Computed values

OFR2 run on Sr3Au2Ge2, (001)-oriented slab, ≈14-Å-thick layer with the outermost Sr substituted by Ca, indices in the ordered crystal's lattice basis finished: N(E) within ~0.2 eV of EF = 0.834 states/eV per atom
BLYP run on (100) TiIr2Ga surface (space group #139), 8.1 Å thick film (remark: doubtful) finished: N(E) within ~0.2 eV of EF = 0.657 states/eV per atom
DFT (LDA) run on NiAl2, (100)-oriented slab, t_film ≈ 13 Å, surface ∥ parent {111}_cubic, outermost Al → In (remark: doubtful: the cells may differ in a second way, such as a distortion that only some of them made, so their differences needn't come from the stated change) finished: N(E) within ~0.2 eV of EF = 0.462 states/eV per atom
SOGGA run on RhAs, (100)-oriented slab, about 11 Å thick, with zirconium in place of the outermost arsenic finished: N(E) within ~0.2 eV of EF = 0.377 states/eV per atom
r²SCAN+SOC run on Sc2Ti2Ge2N (space group #139) finished: N(E) within ~0.2 eV of EF = 0.767 states/eV per atom
hybrid DFT (HSE06) run on Ta3NbC (space group #12) finished: N(E) within ~0.2 eV of EF = 0.527 states/eV per atom
hybrid DFT (HSE06) run on LaPdSn (space group #189) finished: N(E) within ~0.2 eV of EF = 0.230 states/eV per atom
HSEsol run on La6RhCo2 (space group P-31m), (10-10) surface, 12.1 Å film finished: N(E) within ~0.2 eV of EF = 0.866 states/eV per atom
hybrid DFT (HSE06) run on HfNb3CN2 (space group Imm2), (100) surface, 11.0 Å film finished: N(E) within ~0.2 eV of EF = 0.366 states/eV per atom
r²SCAN+SOC run on (10-10) MgScPt surface (space group #189), 12.3 Å thick film finished: N(E) within ~0.2 eV of EF = 0.722 states/eV per atom
r²SCAN+rVV10 run on Y2Ni2Ga (space group #71) finished: N(E) within ~0.2 eV of EF = 0.620 states/eV per atom
r²SCAN+rVV10 run on (11-20) CoNi2Cu surface (space group #166), 4.9 Å thick film finished: N(E) within ~0.2 eV of EF = 0.791 states/eV per atom, spin polarization around the Fermi energy = -61.64 %, maximum spin magnetic moment on a single atom = 2.113 Bohr magnetons
HISS run on Pt3Ni7 (space group #25) finished: N(E) within ~0.2 eV of EF = 0.315 states/eV per atom, spin polarization around the Fermi energy = -20.52 %, maximum spin magnetic moment on a single atom = 1.363 Bohr magnetons
MGGAC run on Ag2CrBr6 (space group #148) finished: N(E) within ~0.2 eV of EF = 0.740 states/eV per atom, spin polarization around the Fermi energy = 70.13 %, maximum spin magnetic moment on a single atom = 3.028 Bohr magnetons
HSEsol run on (001) Ca3Pt4Ga2 surface (space group #12), 16.9 Å thick film (remark: doubtful) finished: N(E) within ~0.2 eV of EF = 0.365 states/eV per atom
hybrid DFT (HSE06) run on (11-20) Mg2YCu2Ge2 surface (space group #166), 8.4 Å thick film finished: N(E) within ~0.2 eV of EF = 0.162 states/eV per atom
r²SCAN+SOC run on Ag4Al5 (space group #2) finished: N(E) within ~0.2 eV of EF = 0.287 states/eV per atom
rev-vdW-DF2 run on ScTaS4 (space group P2/m) finished: N(E) within ~0.2 eV of EF = 0.091 states/eV per atom
DFT-PBEsol run on (110) CuInSn surface (space group #216), 4.5 Å thick film (remark: doubtful) finished: N(E) within ~0.2 eV of EF = 0.366 states/eV per atom
DFT (LDA) run on Y5InTe4, (001)-oriented slab, roughly 9 angstroms thick, using the ordered phase's crystallographic axes finished: N(E) within ~0.2 eV of EF = 0.449 states/eV per atom
SG4 run on Zr3InC (space group #12) finished: N(E) within ~0.2 eV of EF = 0.457 states/eV per atom
DFT (LDA) run on (11-20) Ti4C2SSe surface (space group #187), 6.4 Å thick film finished: N(E) within ~0.2 eV of EF = 0.613 states/eV per atom
hybrid DFT (HSE06) run on MoMnAs, (110) film, about 8 Å thick (on the ordered crystal's own axes), with Ti for the outermost Mn finished: N(E) within ~0.2 eV of EF = 0.335 states/eV per atom
DFT-PBEsol run on (101) Ta5RhPt4 surface (space group #123), 8.3 Å thick film finished: N(E) within ~0.2 eV of EF = 0.941 states/eV per atom
BEEF-vdW run on CaMgLa2 (space group P4mm), (110) surface, 7.8 Å film (remark: doubtful) finished: N(E) within ~0.2 eV of EF = 1.511 states/eV per atom
DFT-PBEsol run on (100) DyCuAs2 surface (space group #129), 3.9 Å thick film (remark: doubtful) finished: N(E) within ~0.2 eV of EF = 2.192 states/eV per atom
mBEEF run on (11-20) LaYSeS surface (space group #160), 8.0 Å thick film finished: N(E) within ~0.2 eV of EF = 0.654 states/eV per atom
DFT (r2SCAN) run on TiHfCN (space group #123) finished: N(E) within ~0.2 eV of EF = 0.275 states/eV per atom, average vF = 7.153 10⁵ m/s
DFT-PBEsol run on (010) Ca2Zn3Al surface (space group #8), 4.5 Å thick film finished: N(E) within ~0.2 eV of EF = 0.713 states/eV per atom
hybrid DFT (HSE06) run on (0001) Fe2Co3 surface (space group #166), 8.1 Å thick film finished: N(E) within ~0.2 eV of EF = 0.173 states/eV per atom, spin polarization around the Fermi energy = 11.50 %, maximum spin magnetic moment on a single atom = 3.247 Bohr magnetons
DFT (r2SCAN) run on (001) CaNi4Ge6 surface (space group #121), 13.1 Å thick film finished: N(E) within ~0.2 eV of EF = 0.399 states/eV per atom
MS1 run on CrIr4 (space group I4/m) finished: N(E) within ~0.2 eV of EF = 0.912 states/eV per atom